Simulation summary

formula & system & functional & remark & result \\
\hline
ligand-exchange pathway from WOF4 + SiH2Cl2 to WH(O)F3 + SiHCl2F in the gas phase & - & PBE0-D3(BJ)//ωB97X-D3(BJ) & not checked against measurements & ΔH_r(T = 298 K) -7.2 kJ/mol \\
P on Si's site with added H near the interface of HfO2/SiO2 on Si(001) & 7.2 Å into the Si from interface 1, the upper (001) face of Si against SiO2 & HISS & one site in one model; not checked against measurements & binding energy E_b referenced to an isolated H atom, positive for a bound state, with the defect charge unchanged at +1 0.62 eV \\
ZrO2(-111) (monoclinic, clean surface) & ordered monolayer of the phosphonic acid C6H2F5O3P (R-PO(OH)2 → RPO3H* + H*, R = pentafluorophenyl, H* on a surface anion), 3.38 molecules per nm², 3 per cell & BEEF-vdW on rev-vdW-DF2 geometries & this kind of calculation missed its lab check; such changes were mostly too negative; protons moved, so the layer isn't quite the equation's product & ΔWF upon coating (vacuum-level offset, band bending not included) 0.49 eV \\
gaseous La(OMe)3 & name: trimethoxolanthanum & binary-encounter-Bethe (BEB) theory on G0W0 levels//ωB97X-D3(BJ) & not checked against measurements & total electron impact ionisation cross-section at 70 eV 21.4 Å²; total electron impact ionisation cross-section at 100 eV 21.1 Å²; total electron impact ionisation cross-section at 200 eV 17.0 Å²; total electron impact ionisation cross-section at 500 eV 10.1 Å²; total electron impact ionisation cross-section at 1000 eV 6.18 Å² \\
ScCp2Cl adsorbed on Al/Sc-terminated Al3Sc(111) precovered with 15.3 Al per nm² & 2.03 nm² cell & rev-vdW-DF2 & the surface itself rearranges; the layer rearranges into a higher form than its reference, and a lower one may exist & nearest surface Al distance from adsorbate Sc 2.97 Å; nearest surface Al distance from adsorbate Cl 2.26 Å; longest Sc–C bond in the adsorbed species 2.51 Å; longest C-C bond length in the adsorbate 1.42 Å; d(Sc–Cl) in the adsorbate 2.65 Å \\
cubic ZnSe & point defect Al_Zn, charge +1 & GGA-PBEsol & - & aluminum–selenium distance for the 4 closest selenium neighbors 2.42 Å; stretching force constant between aluminum and each of its 4 nearest selenium atoms 5.7 eV/Å² \\
a-GaZnO (Ga:Zn = 2:1) & Zn atom (with a share of the trapped electrons; neighbours O at 1.95, 1.98 and 2.06 Å; nearest metal Ga at 2.31 Å; 2.45 Å from the defect) at interstitial H (charge -1; as a hydroxyl; nearest metals Zn at 2.2 Å, Zn at 2.5 Å, Ga at 2.5 Å, Ga at 2.7 Å and Ga at 2.7 Å) & HSE06 on r2SCAN geometries & such values missed their lab check; a learned potential made the glass; the structure isn't a minimum in HSE06; metals trap two of the electrons; includes a lasting rearrangement of the glass; the sign means little, as η is near 1 & ⁶⁷Zn C_Q -21.6 MHz; asymmetry parameter η of the electric field gradient tensor 0.90 \\
bare Ni(111) & ordered monolayer of the thiol C12H10S (R-SH → RS* + ½ H2, R = biphenyl-4-yl), 4.81 molecules per nm², 2 per cell & rev-vdW-DF2 & not checked against measurements & reaction energy per molecule relative to the uncoated surface and gas-phase molecules (negative = favorable) -2.25 eV; SAM formation energy per area vs the unfunctionalized surface and gas-phase precursor (favorable when negative) -10.8 eV/nm²; bare-substrate work function 5.36 eV \\
NO on Se's site in free-standing monolayer 1T-PtSe2 & - & dielectric-dependent range-separated hybrid r2SCAN & such values missed their lab check & trap level E_t − E_v (0/+) 0.38 eV; donor ionization energy (0/+) 2.09 eV; (+1/0) charge transition level relative to the vacuum level -6.06 eV \\
α-cristobalite SiO2(101) surface with 4.9 single silanol groups per nm² & band of the bend of OH bonded to Si (the lower in wavenumber of 2 such; 2 modes per cell) at the reacting site before the step Ta-O-H* + HfCl4 → Ta-O-HfCl3* + HCl (earlier: TaCl5 binds at O-H and loses Cl as HCl, then H2O replaces the grafted group's Cl with OH, releasing HCl (four times)), 1.6 nm² cell & r2SCAN+rVV10 & such values missed their lab check in r2SCAN+rVV10 & minimum harmonic wavenumber among the band's modes 993 cm^-1; harmonic wave number of the uppermost mode in the band 1009 cm^-1 \\
the reaction Ti(CH3CH(CH3)O)* → Ti(CH3CH(CH2)O)* + H* on Si/Ti-terminated Ti5Si3(0001) & - & rev-vdW-DF2 & this method missed its lab check; the program warned about an electronic state & forward activation barrier from the adsorbed reactant 0.62 eV \\
HCl* on Si-terminated IrSi(011) (b < a < c) at a preadsorbed F coverage of 12.7 nm⁻² & 1.57 nm² cell & optB88-vdW//rev-vdW-DF2 & the same calculation in rev-vdW-DF2 missed its lab check on clean surfaces; the surface itself rearranges; the layer rearranges into a lower form than its reference; the layer has a lower arrangement that the search missed; the search may have missed a lower arrangement of the layer; may include a further rebuilding of the surface; the layer is metastable & adsorption energy ΔE_ads (exothermic negative) -0.19 eV; adsorption energy difference from the bare surface (positive if weaker) 0.17 eV \\
solution-phase equilibrium [Cd(C2H5O7P2)(H2O)4]⁻ ⇄ [Cd(C2H4O7P2)(H2O)4]²⁻ + H⁺ (solvent: water) & ligand, in any protonation state: 1-hydroxyethane-1,1-diphosphonate & ωB97M-V/C-PCM//B3LYP-D4 with no outer waters and a literature proton hydration energy & the same calculation in ωB97M-V/SMD missed its lab check & pKa value at 25 °C 13.5 \\
O vacancy plus added NH near the interface between amorphous Al2O3 and the amorphous InGaZnO4 beneath it & 0.7 Å into the amorphous InGaZnO4 from interface 2 & HSE & one site in one model; a lower structure may be missing; the passivant doesn't stay bonded at the defect; includes a wider rearrangement of the stack; an unsure charge correction; not checked against measurements & NH binding energy referenced to the free radical (E_F at the valence band edge E_V of amorphous InGaZnO4, positive if favorable) 6.46 eV \\
hydroxylated monoclinic HfO2(-111), with 2.3 terminal OH and 2.3 bridging OH per nm² & O atom (in C6H14O3V; bonded to C and V, and to Hf of the surface; one of 2 alike) of the adsorbed product of the step O-H* + VO(OiPr)3 → O-VO(OiPr)2* + iPrOH, coverage 0.76 per nm² & HSE06 ΔSCF on r2SCAN+rVV10 geometries & not checked against measurements; the product may have lower forms & core-level O 1s binding-energy shift (relative to O bonded to C and V in gaseous VO(OiPr)3) -0.13 eV \\
GaN (P63mc) with Zr on 1.39% of the Ga sites (6.1×10²⁰ cm⁻³) & periodic array of neutral dopants, at the undoped r2SCAN lattice, no spin-orbit coupling & LAK on r2SCAN geometries & not checked against measurements & E_F − E_C 0.909 eV \\